{"formula": "ilmenite-type zinc metastannate(11-20) surface", "case": "10.6 Å thick film", "xc": "DFT (LDA)", "conduction band minimum below the vacuum level [eV]": 6.02}
{"formula": "VCsS3", "case": "slab model of the (100) surface, ~10 Å thick, indexed on the ordered crystal's axes, outermost S replaced by Se", "xc": "MS1", "conduction band minimum below the vacuum level [eV]": 3.91}
{"formula": "HgZnSeTe", "sg": "P3m1", "case": "(11-20) surface, 8.6 Å film", "xc": "HISS", "conduction band minimum below the vacuum level [eV]": 3.95}
{"formula": "LiKO(001) surface", "sg": "#64", "case": "6.4 Å thick film", "xc": "DFT-HSE06", "conduction band minimum below the vacuum level [eV]": 1.47}
{"formula": "double perovskite NiMnIn2O6(010) surface", "case": "10.6 Å thick film", "xc": "DFT-PBEsol", "conduction band minimum below the vacuum level [eV]": 5.15}
{"formula": "ordered PbSe0.5Te0.5(001) surface", "sg": "#129", "case": "12.6 Å thick film", "xc": "DFT (LDA)", "conduction band minimum below the vacuum level [eV]": 3.93}
{"formula": "ilmenite nickel(II) titanate(11-20) surface", "sg": "#148", "case": "7.5 Å thick film", "xc": "DFT-r2SCAN", "remark": "not the ground state", "conduction band minimum below the vacuum level [eV]": 5.03}
{"formula": "Ti3Pt3Ge2Si", "sg": "Imm2", "case": "(100) surface, 8.3 Å film", "xc": "DFT-HSE06", "conduction band minimum below the vacuum level [eV]": 4.08}
{"formula": "CdS (cadmium sulphide)", "sg": "#59", "case": "(010) surface plane, 19.1 Å thick film", "xc": "DFT-HSE06", "conduction band minimum below the vacuum level [eV]": 4.14, "measured": "CdS (P63mc): electron affinity 4.5 eV"}
{"formula": "AcAt3", "case": "slab model of the (0001) surface, thickness of about 12 Å, with substitution of the outermost At by Br", "xc": "DFT-r2SCAN", "conduction band minimum below the vacuum level [eV]": 2.79}
{"formula": "TlK2PO4(100) surface", "sg": "#44", "case": "5.7 Å thick film", "xc": "HISS", "conduction band minimum below the vacuum level [eV]": 0.52}
{"formula": "AcCsS2(11-20) surface", "sg": "#166", "case": "11.1 Å thick film", "xc": "DFT-HSE06", "conduction band minimum below the vacuum level [eV]": 1.44}